Calculations on Co2Si [Pnma] with r2SCAN yield an enthalpy of formation of -0.32 eV per atom. Measurements on it find a formation enthalpy of -27.6 kcal/mol, or -0.399 eV/atom (298 K, listed as formation energy).
With r2SCAN+rVV10, we obtain for Sc2Si2O7(010)/MgF2(110) an ideal work of separation (W_sep) of 0.882 J m⁻², a smallest cross-interface atomic separation of 2.00 Å and an interface dipole potential step ΔV of -0.862 eV.
With HSE06 with r2SCAN's spin-orbit shift, we obtain for GaS on MoSeTe a theoretical energy gap of MoSeTe of 1.59 eV and a theoretical energy gap of GaS of 3.30 eV.
With r2SCAN+rVV10, we obtain for P-1 HfZrO4(001) [baddeleyite (001)] on Pnma GdScO3(110) an ideal work of separation (W_sep) of 2.50 J m⁻², a smallest cross-interface atomic separation of 2.04 Å and an interface dipole potential step ΔV of 0.180 eV.
Calculations on the BeS(110)/OsAs2(010) interface with r2SCAN+rVV10 with HSE06 band edges yield an Ev(BeS) - Ev(OsAs2) of -1.19 eV and an Ec(BeS) - Ec(OsAs2) of 1.63 eV.
Calculations on P63/mmc Hf(10-11) on P42/mnm SnO2(101) with r2SCAN+rVV10 yield a smallest cross-interface atomic separation of 1.99 Å and an interface dipole potential step ΔV of -1.34 eV.
Calculations on the CaH2(001)/Y2SiO5(10-1) interface with r2SCAN+rVV10 with HSE06 band edges yield an Ev(CaH2) - Ev(Y2SiO5) of 1.74 eV and an Ec(CaH2) - Ec(Y2SiO5) of -0.688 eV.
Calculations on AlGaAs2(100) [zincblende (110)]/ZrGeTe4(010) with r2SCAN+rVV10 yield an ideal work of separation (W_sep) of 0.371 J m⁻², a smallest cross-interface atomic separation of 2.66 Å and an interface dipole potential step ΔV of 0.324 eV.
Calculations on CsH(110)/CaF2(110), lattice match 2 with r2SCAN+rVV10 yield an ideal work of separation (W_sep) of 0.427 J m⁻², a smallest cross-interface atomic separation of 2.23 Å and an interface dipole potential step ΔV of 0.0861 eV.
Calculations on Pm-3m ScAl3(110) on R-3m BaSiF6(11-20) with r2SCAN+rVV10 (remark: this method failed a lab check: work of separation) yield an ideal work of separation (W_sep) of 0.415 J m⁻².
Calculations on the Ag2MoO4(110)/TiO2(110) [P42/mnm] interface with r2SCAN+rVV10 with HSE06 band edges yield an Ev(Ag2MoO4) - Ev(TiO2) of 0.486 eV and an Ec(Ag2MoO4) - Ec(TiO2) of 0.607 eV.
Calculations on WC(10-10)/InGaSb2(001) [zincblende (100)] with r2SCAN+rVV10 (remark: this method failed a lab check: work of separation) yield an ideal work of separation (W_sep) of 1.72 J m⁻².
With r2SCAN+rVV10 with HSE06 band edges, we obtain for the NaCl(110)/GeS(100) interface an Ev(NaCl) - Ev(GeS) of -2.47 eV and an Ec(NaCl) - Ec(GeS) of 2.53 eV.
With r2SCAN+rVV10 with HSE06 band edges, we obtain for the Pd(111)–single-layer arsenene interface (remark: the sheet didn't stay whole; this method failed a lab check: a barrier's change between two contacts, against spectra) a barrier height ΦBn of 1.00 eV and a barrier height ΦBp of 1.10 eV.
Calculations on the NdS2(100)/GaAs(100) interface with r2SCAN+rVV10 with HSE06 band edges (remark: 4f levels left out) yield an Ev(NdS2) - Ev(GaAs) of -1.11 eV and an Ec(NdS2) - Ec(GaAs) of -1.40 eV.
With r2SCAN+rVV10 with HSE06 band edges, we obtain for C2/c BiO2(001) on R-3m MgAl2Se4(0001), fit 2 an Ev(BiO2) - Ev(MgAl2Se4) of -0.690 eV and an Ec(BiO2) - Ec(MgAl2Se4) of -0.339 eV.
Calculations on Cr3C(010)/Ba4As2O(101), lattice match 2 with r2SCAN+rVV10 yield a smallest cross-interface atomic separation of 2.44 Å and an interface dipole potential step ΔV of 2.96 eV.
Calculations on Zr3O(11-23)/ZnTe(100) with r2SCAN+rVV10 (remark: this method failed a lab check: work of separation) yield an ideal work of separation (W_sep) of 1.95 J m⁻².
Calculations on HfRu(100)/PtS(101) with r2SCAN+rVV10 yield a smallest cross-interface atomic separation of 2.46 Å and an interface dipole potential step ΔV of -0.695 eV.
With r2SCAN, we obtain for Fe10AlB3 [Fm-3m, No. 225] a calculated density of 6.82 g/cc, a decomposition energy ΔEd (compound minus competing phases) of 90 meV atom⁻¹, a cohesion energy of 5.04 eV per atom and a DOS at EF of 0.44 per eV per atom.
With r2SCAN+rVV10 with HSE06 band edges, we obtain for the NaBiO3(0001)/AgI(111)B interface an Ev(NaBiO3) - Ev(AgI) of -1.92 eV and an Ec(NaBiO3) - Ec(AgI) of -1.56 eV.
With r2SCAN+rVV10, we obtain for FePt(001)/BeTe(110) a smallest cross-interface atomic separation of 2.30 Å and an interface dipole potential step ΔV of 0.0758 eV.
With r2SCAN with HSE06 band edges, we obtain for the Cd3Ti–HfO2 interface (remark: a learned potential made the glass; doubtful) a barrier height ΦBp of 4.30 eV.
With r2SCAN+rVV10, we obtain for SrSe(100)/cubic SrZrO3(100) an ideal work of separation (W_sep) of 0.846 J m⁻², a smallest cross-interface atomic separation of 2.50 Å and an interface dipole potential step ΔV of 0.431 eV.
With r2SCAN+rVV10, we obtain for lithium fluorosulfate [C2/m, No. 12] a bulk modulus K of 19 GPa.
With r2SCAN+rVV10, we obtain for P-6m2 MoP(10-11) on P6/mmm TaB2(10-11) an ideal work of separation (W_sep) of 3.67 J m⁻², a smallest cross-interface atomic separation of 2.32 Å and a Φ(MoP) − Φ(TaB2) of 0.126 eV.
Calculations on Tb(0001)/cubic Pr2O3(110), lattice match 2 with r2SCAN+rVV10 yield a smallest cross-interface atomic separation of 2.13 Å and an interface dipole potential step ΔV of 2.23 eV.
Calculations on GaGeTe on InSe with r2SCAN+rVV10 with HSE06 band edges yield an Ec(GaGeTe) - Ec(InSe) of 0.256 eV.
Calculations on a Hf2S(0001)/Ta2O5(111) stack with r2SCAN+rVV10 with HSE06 band edges (remark: this method failed a lab check: a barrier's change between two metals on one substrate) yield a barrier height ΦBn of 0.365 eV and a barrier height ΦBp of 4.32 eV.
With HSE06 with spin–orbit coupling, we obtain for the Ge/Si1−xGex (x = 0.8125) interface on Si0.75Ge0.25(110) an Ec(Si0.1875Ge0.8125) - Ec(Ge) of -0.0361 eV, an Ev(Ge) - Ev(Si0.1875Ge0.8125) of 0.205 eV, a theoretical energy gap of Ge of 0.432 eV and a theoretical energy gap of Si0.1875Ge0.8125 of 0.601 eV.
Calculations on ZrSiO4(110)/MnF2(101) with r2SCAN+rVV10 yield an ideal work of separation (W_sep) of 1.38 J m⁻², a smallest cross-interface atomic separation of 2.04 Å and an interface dipole potential step ΔV of 1.53 eV.
Calculations on MoTeS on BiOI with HSE06 with r2SCAN's spin-orbit shift yield a theoretical energy gap of BiOI of 2.01 eV and a theoretical energy gap of MoTeS of 1.49 eV.